Computed values

Sr3Y2Ge3O12 garnet by r²SCAN with independent particles and HSE06's gap, at long wavelengths => IPA birefringence Δn(0) in the static limit 0.000, n(0) (IPA) 1.78
FeV2O6 (space group C2/m) by r²SCAN+U with independent particles and r²SCAN+U's gap, at long wavelengths => IPA birefringence Δn(0) in the static limit 0.272, n(0) (IPA) 2.52
Sr2AuSb (space group Fm-3m) by an independent-particle absorption spectrum (r²SCAN+rVV10, shifted to G0W0's gap) => IPA birefringence Δn(0) in the static limit 0.000, polarization-dependent absorption edge shift 0.00 eV, n(0) (IPA) 4.26, high-frequency dielectric constant ε∞ in the independent-particle approximation 18.17, computed energy of the absorption threshold above the fundamental gap 0.13 eV
CuPt-ordered Ga0.5Al0.5As by r²SCAN with independent particles and HSE06's gap, at long wavelengths => IPA birefringence Δn(0) in the static limit 0.010, n(0) (IPA) 3.04
Hg2CdTe2S (space group Cmc21) by r²SCAN with independent particles and HSE06's gap, at long wavelengths => IPA birefringence Δn(0) in the static limit 0.035, n(0) (IPA) 2.98
monoclinic dibismuth trisulfate (space group C2/c) by r²SCAN with independent particles and HSE06's gap, at long wavelengths => IPA birefringence Δn(0) in the static limit 0.056, n(0) (IPA) 1.75
monoclinic Co1 Cu2 O5 Si1 (space group C2/m) by r²SCAN+U with independent particles and r²SCAN+U's gap, at long wavelengths => IPA birefringence Δn(0) in the static limit 0.075, n(0) (IPA) 2.00
trigonal Mg2 O3 V1 (space group P-3m1) by r²SCAN+U with independent particles and r²SCAN+U's gap, at long wavelengths => IPA birefringence Δn(0) in the static limit 0.103, n(0) (IPA) 1.96
tetragonal B1 P1 Si2 (space group I-42d) by r²SCAN with independent particles and G0W0's gap, at long wavelengths => IPA birefringence Δn(0) in the static limit 0.074, n(0) (IPA) 3.10
monoclinic ditantalum pentoxide (space group C2) by r²SCAN with independent particles and HSE06's gap, at long wavelengths => IPA birefringence Δn(0) in the static limit 0.266, n(0) (IPA) 2.28 [lab value: Ta2O5 (phase not stated): refractive index 2.24 (single crystal, at 514.5 nm)]
monoclinic tetraboron carbide (space group Cm) by r²SCAN+rVV10 with independent particles and HSE06's gap, at long wavelengths => IPA birefringence Δn(0) in the static limit 0.051, n(0) (IPA) 2.58 [lab value: B4C (trigonal, R-3m): refractive index 3.231 (at 589 nm)]
Cu2CoB2O6 (space group P21/c) by r²SCAN+U with independent particles and r²SCAN+U's gap, at long wavelengths => IPA birefringence Δn(0) in the static limit 0.288, n(0) (IPA) 2.00
orthorhombic diindium trioxide (space group Pnma) by r²SCAN+rVV10 with independent particles and HSE06's gap, at long wavelengths => IPA birefringence Δn(0) in the static limit 0.022, n(0) (IPA) 2.21 [lab value: In2O3 (Ia-3): refractive index 1.95 (at 1250 nm)]
tetragonal Ga1 O6 Ta1 Ti1 (space group P4_2nm) by r²SCAN with independent particles and HSE06's gap, at long wavelengths => IPA birefringence Δn(0) in the static limit 0.129, n(0) (IPA) 2.21
monoclinic Ca2 O6 Ti1 W1 (space group P2_1/c) by r²SCAN+U with independent particles and r²SCAN+U's gap, at long wavelengths => IPA birefringence Δn(0) in the static limit 0.097, n(0) (IPA) 2.60
monoclinic Mg1 Na2 Sn1 Te4 (space group C2) by r²SCAN+rVV10 with independent particles and G0W0's gap, at long wavelengths => IPA birefringence Δn(0) in the static limit 0.236, n(0) (IPA) 2.53
tetragonal ordered BeTe0.5Se0.5 (space group I-42d) by r²SCAN with independent particles and HSE06's gap, at long wavelengths => IPA birefringence Δn(0) in the static limit 0.003, n(0) (IPA) 2.51
monoclinic Br6 In1 Sb1 (space group C2) by r²SCAN+rVV10 with independent particles and HSE06's gap, at long wavelengths => IPA birefringence Δn(0) in the static limit 0.049, n(0) (IPA) 2.21
orthorhombic dicalcium stannate (space group Pbam) by r²SCAN with independent particles and HSE06's gap, at long wavelengths => IPA birefringence Δn(0) in the static limit 0.035, n(0) (IPA) 1.86
stannite copper cadmium germanium selenide by r²SCAN with independent particles and HSE06's gap, at long wavelengths => IPA birefringence Δn(0) in the static limit 0.144, n(0) (IPA) 3.02
β-silver vanadium trioxide (space group Cm) by r²SCAN+rVV10 with independent particles and HSE06's gap, at long wavelengths => IPA birefringence Δn(0) in the static limit 0.203, n(0) (IPA) 2.50
orthorhombic Cu1 Mn1 O4 V1 (space group Cmcm) by r²SCAN+U with independent particles and r²SCAN+U's gap, at long wavelengths => IPA birefringence Δn(0) in the static limit 0.291, n(0) (IPA) 2.48
tetragonal Al1 In1 Mn1 S4 (space group I-4) by r²SCAN+rVV10 with independent particles and HSE06's gap, at long wavelengths => IPA birefringence Δn(0) in the static limit 0.025, n(0) (IPA) 2.27
orthorhombic Sb1 Sc1 Te3 (space group Pnma) by r²SCAN+D4 with independent particles and HSE06's gap, at long wavelengths => IPA birefringence Δn(0) in the static limit 0.181, n(0) (IPA) 3.56